Relaxed structures from a DFT study of these cases:
- the reaction Ti(SCH3)2* + CH3SH(g) → Ti(SCH3)3* + H* (on O) at a top Ti atom (originally bonded to 5 O) on bare rutile TiO2(110)
- a top Ti atom (originally bonded to 5 O) carrying 2 SCH3 (the surface has 2 H on its O atoms) on bare rutile TiO2(110)
- a top Ti atom (originally bonded to 5 O) carrying 3 SCH3 (the surface has 3 H on its O atoms) on bare rutile TiO2(110)

They can include metastable forms and reference structures, such as a clean host or a free molecule. Learned potentials proposed many of the starting structures, and made any amorphous part.

A slab (C3H24O78S3Ti36), relaxed in r2SCAN+rVV10 with the first 54 atoms held:
144
Lattice="10.9719 0 0 3.3121 10.4601 0 0 0 30" pbc="T T F"
H 0.693 0.504 6
H 3.074 2.247 6
H 5.455 3.991 6
H 7.835 5.734 6
H 10.216 7.477 6
H 12.597 9.221 6
H 6.201 1.511 6.433
O 2.484 1.582 6.391
O 4.865 3.325 6.391
H 8.581 3.255 6.433
H 10.962 4.998 6.433
O 7.245 5.068 6.391
H 2.371 6.741 6.433
O 9.626 6.812 6.391
H 4.751 8.485 6.433
O 12.007 8.555 6.391
H 7.132 10.228 6.433
O 3.415 10.299 6.391
O 6.676 0.872 7.001
O 9.057 2.615 7.001
O 11.438 4.358 7.001
O 2.846 6.102 7.001
O 5.227 7.845 7.001
O 7.608 9.588 7.001
Ti 0 0 8.27
Ti 5.486 0 8.27
O 9.032 0.152 8.27
O 4.321 1.591 8.27
Ti 2.381 1.743 8.27
Ti 7.867 1.743 8.27
O 11.413 1.895 8.27
O 6.701 3.335 8.27
Ti 4.761 3.487 8.27
Ti 10.247 3.487 8.27
O 2.821 3.639 8.27
O 9.082 5.078 8.27
Ti 1.656 5.23 8.27
Ti 7.142 5.23 8.27
O 5.202 5.382 8.27
O 11.463 6.821 8.27
Ti 4.037 6.973 8.27
Ti 9.523 6.973 8.27
O 7.583 7.125 8.27
O 2.871 8.565 8.27
Ti 6.417 8.717 8.27
Ti 11.903 8.717 8.27
O 9.963 8.869 8.27
O 5.252 10.308 8.27
O 6.676 0.872 9.538
O 9.057 2.615 9.538
O 11.438 4.358 9.538
O 2.846 6.102 9.538
O 5.227 7.845 9.538
O 7.608 9.588 9.538
O 2.422 1.74 10.292
O 4.782 3.46 10.294
O 7.152 5.207 10.291
O 9.546 6.962 10.297
O 11.923 8.701 10.295
O 3.342 10.454 10.281
Ti 8.3 6.086 11.433
Ti 13.164 9.631 11.418
O 8.652 0.706 11.538
O 11.021 2.464 11.531
Ti 5.909 4.258 11.475
Ti 11.421 4.334 11.507
O 9.511 4.511 11.549
O 4.794 5.931 11.53
Ti 2.892 6.1 11.531
Ti 10.749 7.83 11.468
O 3.295 7.995 11.542
Ti 6.683 0.847 11.617
Ti 1.323 0.906 11.561
O 4.77 1.007 11.594
O 7.143 2.758 11.585
O 2.41 4.208 11.554
O 11.873 6.255 11.56
O 7.188 7.666 11.55
O 9.57 9.41 11.552
O 5.681 9.717 11.578
Ti 3.533 2.59 11.653
Ti 9.086 2.588 11.716
Ti 5.241 7.827 11.709
Ti 7.625 9.579 11.691
O 2.396 1.726 12.794
O 4.784 3.504 12.847
O 7.174 5.23 12.819
O 9.522 6.97 12.84
O 11.908 8.728 12.834
O 3.32 10.452 12.824
O 6.756 0.818 13.531
O 11.396 4.331 13.521
O 2.868 6.152 13.482
O 9.156 2.6 13.577
O 5.223 7.786 13.563
O 7.613 9.531 13.565
H 3.456 1.36 14.468
Ti 7.135 5.184 14.603
Ti 12.605 5.341 14.561
Ti 9.486 6.972 14.625
Ti 11.91 8.758 14.62
Ti 3.389 10.394 14.627
O 4.349 1.552 14.813
Ti 4.649 3.495 14.806
Ti 7.754 1.684 14.91
O 6.78 3.356 14.89
O 5.265 5.349 14.903
O 11.454 6.828 14.912
O 9.047 0.086 15.017
Ti 10.299 3.551 14.952
O 2.899 3.8 14.952
O 9.112 5.079 14.988
Ti 4.068 6.966 15.041
O 7.634 7.041 14.987
O 2.822 8.536 14.975
Ti 6.365 8.743 15.034
O 10.001 8.785 15.011
O 5.108 10.121 15.021
Ti 8.781 10.372 15.024
O 11.254 1.797 15.145
H 1.006 1.869 15.819
O 6.649 0.872 16.064
O 11.622 4.29 16.062
O 2.815 5.982 16.086
O 5.235 7.73 16.14
O 7.6 9.564 16.115
O 9.008 2.668 16.213
H 9.456 2.089 16.843
Ti 2.395 4.272 17.034
S 4.683 3.419 17.306
H 5.572 5.686 17.426
S 1.597 2.192 17.836
H 6.794 4.419 17.763
H 3.479 0.686 17.894
C 5.762 4.737 17.927
H 13.195 7.58 18.046
H 3.864 7.098 18.504
C 2.799 1.095 18.639
C 2.819 7.083 18.809
H 5.584 4.844 18.996
S 2.231 5.375 19.035
H 2.242 0.285 19.107
H 3.357 1.648 19.39
H 2.709 7.596 19.763

A slab (C3H24O78S3Ti36), relaxed in r2SCAN+rVV10 with the first 54 atoms held:
144
Lattice="10.9719 0 0 3.3121 10.4601 0 0 0 30" pbc="T T F"
H 0.693 0.504 6
H 3.074 2.247 6
H 5.455 3.991 6
H 7.835 5.734 6
H 10.216 7.477 6
H 12.597 9.221 6
H 6.201 1.511 6.433
O 2.484 1.582 6.391
O 4.865 3.325 6.391
H 8.581 3.255 6.433
H 10.962 4.998 6.433
O 7.245 5.068 6.391
H 2.371 6.741 6.433
O 9.626 6.812 6.391
H 4.751 8.485 6.433
O 12.007 8.555 6.391
H 7.132 10.228 6.433
O 3.415 10.299 6.391
O 6.676 0.872 7.001
O 9.057 2.615 7.001
O 11.438 4.358 7.001
O 2.846 6.102 7.001
O 5.227 7.845 7.001
O 7.608 9.588 7.001
Ti 0 0 8.27
Ti 5.486 0 8.27
O 9.032 0.152 8.27
O 4.321 1.591 8.27
Ti 2.381 1.743 8.27
Ti 7.867 1.743 8.27
O 11.413 1.895 8.27
O 6.701 3.335 8.27
Ti 4.761 3.487 8.27
Ti 10.247 3.487 8.27
O 2.821 3.639 8.27
O 9.082 5.078 8.27
Ti 1.656 5.23 8.27
Ti 7.142 5.23 8.27
O 5.202 5.382 8.27
O 11.463 6.821 8.27
Ti 4.037 6.973 8.27
Ti 9.523 6.973 8.27
O 7.583 7.125 8.27
O 2.871 8.565 8.27
Ti 6.417 8.717 8.27
Ti 11.903 8.717 8.27
O 9.963 8.869 8.27
O 5.252 10.308 8.27
O 6.676 0.872 9.538
O 9.057 2.615 9.538
O 11.438 4.358 9.538
O 2.846 6.102 9.538
O 5.227 7.845 9.538
O 7.608 9.588 9.538
O 2.399 1.73 10.289
O 4.791 3.455 10.292
O 7.147 5.194 10.298
O 9.554 6.955 10.29
O 11.947 8.714 10.294
O 3.358 10.445 10.291
Ti 8.33 6.057 11.419
Ti 10.774 7.859 11.437
O 8.643 0.707 11.506
O 11.014 2.465 11.55
O 2.417 4.21 11.537
Ti 5.894 4.256 11.51
O 9.49 4.502 11.534
O 4.794 5.92 11.507
O 11.899 6.273 11.53
O 7.198 7.656 11.492
O 9.58 9.407 11.508
Ti 13.214 9.646 11.485
Ti 1.293 0.881 11.639
Ti 6.689 0.857 11.637
O 4.764 0.992 11.579
Ti 3.503 2.594 11.572
Ti 9.093 2.569 11.589
O 7.129 2.752 11.575
Ti 11.432 4.353 11.628
Ti 2.861 6.101 11.576
Ti 5.261 7.789 11.602
O 3.316 7.991 11.568
Ti 7.64 9.573 11.566
O 5.691 9.706 11.585
O 2.431 1.726 12.788
O 7.153 5.231 12.843
O 9.541 6.962 12.827
O 11.92 8.721 12.841
O 10.956 0.033 12.853
O 4.753 3.505 12.869
O 6.777 0.784 13.521
O 9.071 2.584 13.521
O 11.402 4.437 13.488
O 2.863 6.098 13.524
O 5.308 7.685 13.511
O 7.7 9.451 13.498
H 3.615 1.324 14.029
O 4.37 1.488 14.637
Ti 7.137 5.199 14.623
Ti 9.531 6.963 14.602
Ti 11.984 8.763 14.625
Ti 6.444 8.684 14.669
O 5.251 10.093 14.692
Ti 0.206 0.069 14.809
Ti 10.181 3.444 14.848
Ti 4.714 3.463 14.824
Ti 12.619 5.298 14.834
O 6.691 3.349 14.932
O 2.891 8.567 14.934
Ti 8.956 10.442 14.901
O 9.082 0.092 15.027
Ti 7.913 1.728 14.995
O 11.437 1.957 14.96
O 2.801 3.684 14.965
O 9.076 5.1 14.965
O 5.227 5.317 15.017
O 11.44 6.845 14.984
Ti 3.966 6.922 14.966
O 7.629 7.057 14.969
O 10.018 8.806 14.971
O 11.552 4.205 16.031
O 2.819 6.119 16.049
O 6.656 0.868 16.055
O 9.066 2.635 16.058
O 5.27 7.822 16.132
O 7.593 9.579 16.087
Ti 1.757 2.716 16.319
H 4.909 8.509 16.726
H 7.184 10.128 16.768
S 1.029 0.266 17.204
S 4.253 2.622 17.16
H 9.893 1.24 17.883
H 4.121 4.946 17.852
C 4.614 4.051 18.226
H 5.697 4.181 18.226
C 10.613 0.561 18.337
H 10.087 3.638 18.276
H 10.962 5.182 18.296
H 13.447 10.064 18.539
S 1.517 3.34 18.557
C 10.897 4.193 18.747
H 4.267 3.836 19.234
H 11.002 0.991 19.258
H 10.706 4.285 19.815

A slab (C3H24O78S3Ti36), relaxed in r2SCAN+rVV10 with the first 54 atoms held:
144
Lattice="10.9719 0 0 3.3121 10.4601 0 0 0 30" pbc="T T F"
H 0.693 0.504 6
H 3.074 2.247 6
H 5.455 3.991 6
H 7.835 5.734 6
H 10.216 7.477 6
H 12.597 9.221 6
H 6.201 1.511 6.433
O 2.484 1.582 6.391
O 4.865 3.325 6.391
H 8.581 3.255 6.433
H 10.962 4.998 6.433
O 7.245 5.068 6.391
H 2.371 6.741 6.433
O 9.626 6.812 6.391
H 4.751 8.485 6.433
O 12.007 8.555 6.391
H 7.132 10.228 6.433
O 3.415 10.299 6.391
O 6.676 0.872 7.001
O 9.057 2.615 7.001
O 11.438 4.358 7.001
O 2.846 6.102 7.001
O 5.227 7.845 7.001
O 7.608 9.588 7.001
Ti 0 0 8.27
Ti 5.486 0 8.27
O 9.032 0.152 8.27
O 4.321 1.591 8.27
Ti 2.381 1.743 8.27
Ti 7.867 1.743 8.27
O 11.413 1.895 8.27
O 6.701 3.335 8.27
Ti 4.761 3.487 8.27
Ti 10.247 3.487 8.27
O 2.821 3.639 8.27
O 9.082 5.078 8.27
Ti 1.656 5.23 8.27
Ti 7.142 5.23 8.27
O 5.202 5.382 8.27
O 11.463 6.821 8.27
Ti 4.037 6.973 8.27
Ti 9.523 6.973 8.27
O 7.583 7.125 8.27
O 2.871 8.565 8.27
Ti 6.417 8.717 8.27
Ti 11.903 8.717 8.27
O 9.963 8.869 8.27
O 5.252 10.308 8.27
O 6.676 0.872 9.538
O 9.057 2.615 9.538
O 11.438 4.358 9.538
O 2.846 6.102 9.538
O 5.227 7.845 9.538
O 7.608 9.588 9.538
O 2.378 1.731 10.291
O 4.782 3.47 10.274
O 7.168 5.22 10.291
O 9.545 6.961 10.295
O 11.938 8.713 10.29
O 3.338 10.458 10.297
Ti 5.932 4.298 11.414
Ti 10.768 7.872 11.441
Ti 3.482 2.555 11.544
O 2.417 4.212 11.546
O 4.806 5.941 11.513
Ti 8.342 6.107 11.469
O 7.194 7.67 11.528
O 3.304 7.985 11.546
O 9.563 9.412 11.525
Ti 7.62 9.61 11.524
Ti 13.196 9.654 11.483
O 8.632 0.711 11.557
O 4.754 1.009 11.554
O 10.997 2.462 11.587
Ti 9.068 2.608 11.617
O 7.112 2.758 11.56
O 9.504 4.514 11.556
Ti 2.856 6.086 11.577
O 11.896 6.262 11.551
Ti 5.227 7.825 11.563
O 5.692 9.721 11.556
Ti 1.246 0.904 11.687
Ti 6.694 0.855 11.703
Ti 11.434 4.363 11.689
O 2.422 1.736 12.789
O 4.763 3.544 12.806
O 7.163 5.225 12.832
O 9.548 6.955 12.838
O 11.896 8.703 12.823
O 3.326 10.417 12.857
O 9.01 2.629 13.531
O 2.877 6.097 13.538
O 5.257 7.797 13.507
O 7.67 9.546 13.503
O 6.677 0.817 13.558
O 11.448 4.398 13.562
Ti 4.726 3.55 14.607
Ti 7.172 5.184 14.62
Ti 9.607 6.901 14.635
Ti 6.523 8.635 14.584
Ti 11.937 8.728 14.614
H 3.48 1.458 14.717
Ti 0.097 0.067 14.849
O 8.991 0.078 14.934
O 4.426 1.63 14.864
O 11.283 1.841 14.878
Ti 10.217 3.33 14.89
Ti 1.758 5.135 14.929
Ti 3.918 6.947 14.907
O 2.83 8.537 14.905
Ti 7.866 1.727 15.017
O 6.67 3.372 14.967
O 2.987 3.792 15.026
O 9.071 5.111 14.995
O 5.283 5.414 14.995
O 11.447 6.828 14.983
O 7.609 7.093 14.976
O 9.968 8.797 15.003
O 5.216 10.059 15.037
Ti 8.881 10.421 15.02
O 6.66 0.848 16.119
O 9.029 2.617 16.071
O 2.849 6.151 16.072
O 7.459 9.688 16.096
O 11.504 4.235 16.179
O 5.269 7.909 16.224
H 11.958 3.581 16.74
H 5.699 7.257 16.795
Ti 5.776 9.977 16.994
S 0.049 0.076 17.337
H 5.041 1.702 17.437
H 4.321 3.338 17.483
H 2.864 8.151 17.496
S 2.612 1.697 17.802
H 12.415 9.195 17.786
C 4.31 2.338 17.927
C 13.484 9.063 17.97
S 6.022 8.674 18.905
H 4.557 2.438 18.983
H 13.661 9.013 19.043
H 7.99 9.983 19.456
C 7.105 9.649 19.995
H 3.25 0.053 20.375
H 7.411 9.006 20.819

A slab (C3H24O78S3Ti36), relaxed in r2SCAN+rVV10 with the first 54 atoms held:
144
Lattice="10.9719 0 0 3.3121 10.4601 0 0 0 30" pbc="T T F"
H 0.693 0.504 6
H 3.074 2.247 6
H 5.455 3.991 6
H 7.835 5.734 6
H 10.216 7.477 6
H 12.597 9.221 6
H 6.201 1.511 6.433
O 2.484 1.582 6.391
O 4.865 3.325 6.391
H 8.581 3.255 6.433
H 10.962 4.998 6.433
O 7.245 5.068 6.391
H 2.371 6.741 6.433
O 9.626 6.812 6.391
H 4.751 8.485 6.433
O 12.007 8.555 6.391
H 7.132 10.228 6.433
O 3.415 10.299 6.391
O 6.676 0.872 7.001
O 9.057 2.615 7.001
O 11.438 4.358 7.001
O 2.846 6.102 7.001
O 5.227 7.845 7.001
O 7.608 9.588 7.001
Ti 0 0 8.27
Ti 5.486 0 8.27
O 9.032 0.152 8.27
O 4.321 1.591 8.27
Ti 2.381 1.743 8.27
Ti 7.867 1.743 8.27
O 11.413 1.895 8.27
O 6.701 3.335 8.27
Ti 4.761 3.487 8.27
Ti 10.247 3.487 8.27
O 2.821 3.639 8.27
O 9.082 5.078 8.27
Ti 1.656 5.23 8.27
Ti 7.142 5.23 8.27
O 5.202 5.382 8.27
O 11.463 6.821 8.27
Ti 4.037 6.973 8.27
Ti 9.523 6.973 8.27
O 7.583 7.125 8.27
O 2.871 8.565 8.27
Ti 6.417 8.717 8.27
Ti 11.903 8.717 8.27
O 9.963 8.869 8.27
O 5.252 10.308 8.27
O 6.676 0.872 9.538
O 9.057 2.615 9.538
O 11.438 4.358 9.538
O 2.846 6.102 9.538
O 5.227 7.845 9.538
O 7.608 9.588 9.538
O 2.422 1.726 10.299
O 4.785 3.455 10.292
O 7.151 5.205 10.292
O 9.548 6.964 10.294
O 11.93 8.71 10.296
O 3.353 10.457 10.291
Ti 8.34 6.051 11.415
Ti 13.193 9.606 11.423
O 8.66 0.706 11.537
O 11.019 2.453 11.523
O 2.416 4.205 11.535
Ti 5.926 4.241 11.475
Ti 11.456 4.304 11.545
O 9.504 4.508 11.547
O 4.794 5.924 11.528
Ti 2.908 6.074 11.529
O 11.87 6.256 11.548
Ti 10.781 7.808 11.459
O 3.297 7.997 11.538
Ti 1.338 0.882 11.572
O 4.765 1.002 11.605
Ti 3.584 2.545 11.62
O 7.146 2.761 11.595
O 7.187 7.659 11.55
O 9.569 9.4 11.557
O 5.679 9.716 11.591
Ti 6.711 0.822 11.696
Ti 9.093 2.571 11.679
Ti 5.257 7.816 11.702
Ti 7.652 9.54 11.688
O 0.009 -0.001 12.843
O 2.402 1.744 12.815
O 4.778 3.498 12.835
O 7.176 5.235 12.819
O 9.527 6.971 12.835
O 11.916 8.721 12.838
O 6.777 0.796 13.537
O 11.412 4.318 13.498
O 2.837 6.153 13.474
O 9.16 2.573 13.573
O 5.212 7.76 13.555
O 7.611 9.52 13.564
H 3.57 1.314 14.238
H 2.358 2.928 14.352
Ti 7.154 5.236 14.588
Ti 12.556 5.34 14.55
Ti 9.491 6.984 14.611
Ti 11.924 8.736 14.618
Ti 3.408 10.393 14.647
O 4.371 1.549 14.748
Ti 4.864 3.447 14.805
O 2.799 3.663 14.818
O 6.727 3.35 14.869
O 5.253 5.319 14.866
O 11.436 6.834 14.928
O 9.057 0.066 15.034
Ti 7.886 1.65 15.018
Ti 10.173 3.462 15.019
O 9.093 5.11 14.966
Ti 4.069 6.944 15.015
O 7.617 7.052 14.967
O 2.823 8.516 14.996
Ti 6.383 8.744 15.036
O 10.011 8.791 15.011
O 5.113 10.099 15.011
Ti 8.81 10.379 15.035
O 11.311 1.782 15.201
H 1.014 1.861 15.925
O 2.837 5.848 16.038
O 6.643 0.881 16.083
O 8.984 2.672 16.105
O 11.577 4.325 16.072
O 5.228 7.699 16.117
O 7.608 9.558 16.107
Ti 2.227 4.266 17.077
S 4.589 3.409 17.246
H 5.399 5.698 17.459
H 6.673 4.464 17.722
H 11.977 7.255 17.787
C 5.632 4.736 17.912
S 1.845 2.107 17.954
H 10.545 1.288 18.108
H 10.567 3.06 18.152
H 2.721 7.506 18.193
C 11.073 2.16 18.492
C 12.736 7.137 18.559
H 5.467 4.785 18.987
S 1.912 5.38 19.036
H 12.439 7.692 19.447
H 11.071 2.136 19.581

A slab (C3H24O78S3Ti36), relaxed in r2SCAN+rVV10 with the first 54 atoms held:
144
Lattice="10.9719 0 0 3.3121 10.4601 0 0 0 30" pbc="T T F"
H 0.693 0.504 6
H 3.074 2.247 6
H 5.455 3.991 6
H 7.835 5.734 6
H 10.216 7.477 6
H 12.597 9.221 6
H 6.201 1.511 6.433
O 2.484 1.582 6.391
O 4.865 3.325 6.391
H 8.581 3.255 6.433
H 10.962 4.998 6.433
O 7.245 5.068 6.391
H 2.371 6.741 6.433
O 9.626 6.812 6.391
H 4.751 8.485 6.433
O 12.007 8.555 6.391
H 7.132 10.228 6.433
O 3.415 10.299 6.391
O 6.676 0.872 7.001
O 9.057 2.615 7.001
O 11.438 4.358 7.001
O 2.846 6.102 7.001
O 5.227 7.845 7.001
O 7.608 9.588 7.001
Ti 0 0 8.27
Ti 5.486 0 8.27
O 9.032 0.152 8.27
O 4.321 1.591 8.27
Ti 2.381 1.743 8.27
Ti 7.867 1.743 8.27
O 11.413 1.895 8.27
O 6.701 3.335 8.27
Ti 4.761 3.487 8.27
Ti 10.247 3.487 8.27
O 2.821 3.639 8.27
O 9.082 5.078 8.27
Ti 1.656 5.23 8.27
Ti 7.142 5.23 8.27
O 5.202 5.382 8.27
O 11.463 6.821 8.27
Ti 4.037 6.973 8.27
Ti 9.523 6.973 8.27
O 7.583 7.125 8.27
O 2.871 8.565 8.27
Ti 6.417 8.717 8.27
Ti 11.903 8.717 8.27
O 9.963 8.869 8.27
O 5.252 10.308 8.27
O 6.676 0.872 9.538
O 9.057 2.615 9.538
O 11.438 4.358 9.538
O 2.846 6.102 9.538
O 5.227 7.845 9.538
O 7.608 9.588 9.538
O 2.394 1.727 10.267
O 4.801 3.483 10.277
O 7.174 5.226 10.306
O 9.53 6.956 10.308
O 11.917 8.694 10.283
O 3.335 10.451 10.274
Ti 5.957 4.343 11.429
Ti 13.15 9.585 11.392
O 8.634 0.708 11.515
Ti 3.518 2.566 11.544
O 2.421 4.209 11.502
Ti 11.465 4.361 11.501
Ti 10.676 7.82 11.475
O 3.305 7.991 11.549
Ti 1.292 0.901 11.601
Ti 6.674 0.872 11.598
O 4.77 1.022 11.556
O 11.002 2.455 11.552
Ti 9.071 2.57 11.563
O 7.126 2.755 11.55
O 9.524 4.506 11.573
O 4.8 5.94 11.55
Ti 8.334 6.058 11.615
O 11.879 6.24 11.552
O 7.188 7.682 11.564
Ti 5.253 7.82 11.57
O 9.572 9.428 11.559
O 5.681 9.718 11.562
Ti 2.855 6.099 11.686
Ti 7.615 9.576 11.689
O 2.408 1.749 12.754
O 4.738 3.504 12.812
O 11.937 8.724 12.806
O 3.326 10.443 12.811
O 7.157 5.213 12.856
O 9.554 6.972 12.852
O 9.03 2.562 13.503
O 11.567 4.313 13.512
O 5.242 7.816 13.534
O 6.726 0.861 13.559
O 2.82 6.085 13.551
O 7.624 9.607 13.559
Ti 0.104 0.018 14.622
Ti 10.389 3.295 14.577
Ti 4.689 3.497 14.606
Ti 11.973 8.692 14.584
Ti 7.117 5.199 14.79
Ti 9.533 6.951 14.781
H 3.441 1.366 14.934
O 6.652 3.318 14.897
Ti 1.685 5.142 14.889
O 9.107 5.067 14.894
O 5.197 5.342 14.917
O 11.524 6.854 14.894
Ti 4.13 7.048 14.919
O 7.645 7.075 14.915
O 2.873 8.565 14.949
Ti 6.345 8.771 14.91
O 10.039 8.856 14.916
Ti 8.958 10.454 14.897
O 9.076 0.114 14.997
O 4.387 1.585 15.006
Ti 7.895 1.722 14.994
O 11.263 1.803 14.964
O 5.191 10.166 14.991
O 2.959 3.835 15.11
O 6.734 0.853 16.082
O 9.065 2.825 16.108
O 11.259 4.383 16.067
O 5.283 7.762 16.059
O 2.826 6.178 16.216
O 7.685 9.524 16.168
H 3.294 5.587 16.816
H 8.096 8.876 16.765
Ti 9.583 4.424 16.993
S 7.208 5.115 17.346
S 9.612 6.936 17.35
H 12.048 7.01 17.351
H 6.69 2.73 17.472
H 5.24 3.754 17.545
H 11.292 8.627 17.489
H 0.857 2.453 17.773
C 11.244 7.581 17.807
C 6.278 3.651 17.874
H 10.409 1.445 18.128
C 11.095 2.188 18.533
H 11.326 7.543 18.892
H 6.297 3.622 18.962
S 10.153 3.665 19.066
H 0.627 1.788 19.41

A slab (C3H24O78S3Ti36), relaxed in r2SCAN+rVV10 with the first 54 atoms held:
144
Lattice="10.9719 0 0 3.3121 10.4601 0 0 0 30" pbc="T T F"
H 0.693 0.504 6
H 3.074 2.247 6
H 5.455 3.991 6
H 7.835 5.734 6
H 10.216 7.477 6
H 12.597 9.221 6
H 6.201 1.511 6.433
O 2.484 1.582 6.391
O 4.865 3.325 6.391
H 8.581 3.255 6.433
H 10.962 4.998 6.433
O 7.245 5.068 6.391
H 2.371 6.741 6.433
O 9.626 6.812 6.391
H 4.751 8.485 6.433
O 12.007 8.555 6.391
H 7.132 10.228 6.433
O 3.415 10.299 6.391
O 6.676 0.872 7.001
O 9.057 2.615 7.001
O 11.438 4.358 7.001
O 2.846 6.102 7.001
O 5.227 7.845 7.001
O 7.608 9.588 7.001
Ti 0 0 8.27
Ti 5.486 0 8.27
O 9.032 0.152 8.27
O 4.321 1.591 8.27
Ti 2.381 1.743 8.27
Ti 7.867 1.743 8.27
O 11.413 1.895 8.27
O 6.701 3.335 8.27
Ti 4.761 3.487 8.27
Ti 10.247 3.487 8.27
O 2.821 3.639 8.27
O 9.082 5.078 8.27
Ti 1.656 5.23 8.27
Ti 7.142 5.23 8.27
O 5.202 5.382 8.27
O 11.463 6.821 8.27
Ti 4.037 6.973 8.27
Ti 9.523 6.973 8.27
O 7.583 7.125 8.27
O 2.871 8.565 8.27
Ti 6.417 8.717 8.27
Ti 11.903 8.717 8.27
O 9.963 8.869 8.27
O 5.252 10.308 8.27
O 6.676 0.872 9.538
O 9.057 2.615 9.538
O 11.438 4.358 9.538
O 2.846 6.102 9.538
O 5.227 7.845 9.538
O 7.608 9.588 9.538
O 2.405 1.721 10.266
O 4.801 3.481 10.28
O 7.176 5.219 10.309
O 9.53 6.949 10.308
O 11.914 8.687 10.282
O 3.333 10.446 10.271
Ti 5.961 4.327 11.434
Ti 13.156 9.553 11.386
O 8.641 0.704 11.507
Ti 9.074 2.545 11.521
O 11.009 2.456 11.531
O 2.416 4.205 11.512
Ti 11.459 4.368 11.486
Ti 10.667 7.81 11.481
Ti 1.291 0.905 11.581
Ti 6.683 0.856 11.644
O 4.776 1.02 11.57
Ti 3.525 2.56 11.564
O 7.141 2.755 11.561
O 9.525 4.499 11.594
O 4.805 5.938 11.552
Ti 8.328 6.053 11.629
O 11.884 6.24 11.557
O 7.19 7.685 11.564
Ti 5.261 7.811 11.562
O 3.309 7.988 11.553
O 9.569 9.426 11.564
O 5.68 9.715 11.563
Ti 2.862 6.08 11.705
Ti 7.61 9.581 11.696
O 2.394 1.751 12.753
O 4.742 3.488 12.815
O 11.931 8.732 12.803
O 3.325 10.438 12.808
O 7.15 5.225 12.86
O 9.548 6.974 12.852
O 9.067 2.524 13.498
O 11.55 4.331 13.518
O 5.252 7.816 13.539
O 6.757 0.856 13.57
O 2.839 6.079 13.556
O 7.616 9.616 13.569
Ti 10.234 3.482 14.508
Ti 4.649 3.412 14.622
Ti 11.935 8.679 14.584
Ti 3.389 10.412 14.606
Ti 7.059 5.164 14.798
Ti 9.487 7.062 14.795
Ti 5.502 0.145 14.917
O 11.36 1.887 14.948
O 6.701 3.328 14.889
O 9.121 5.06 14.875
Ti 1.667 5.151 14.929
O 5.188 5.324 14.949
O 11.539 6.868 14.88
Ti 4.14 7.023 14.906
O 7.643 7.087 14.933
O 2.88 8.558 14.921
Ti 6.325 8.785 14.925
O 10.045 8.861 14.916
O 9.135 0.132 15.019
O 4.512 1.644 15.017
Ti 7.902 1.676 15.027
H 1.343 2.077 14.977
O 5.141 10.166 15.023
O 2.907 3.815 15.105
O 6.778 0.827 16.108
O 9.105 2.824 16.105
O 11.272 4.414 16.092
O 5.278 7.761 16.059
O 2.83 6.184 16.223
O 7.669 9.548 16.183
H 3.3 5.602 16.831
H 8.112 8.9 16.757
Ti 9.602 4.414 17.02
H 6.682 2.721 17.441
S 7.229 5.102 17.35
S 9.614 6.936 17.35
H 12.05 7.028 17.352
H 11.281 8.64 17.477
H 5.254 3.766 17.602
C 11.242 7.596 17.803
H 0.888 2.457 17.887
C 6.303 3.637 17.884
H 10.425 1.452 18.196
C 11.097 2.196 18.619
H 11.324 7.568 18.888
H 6.368 3.579 18.97
S 10.142 3.68 19.107
H 0.596 1.802 19.518
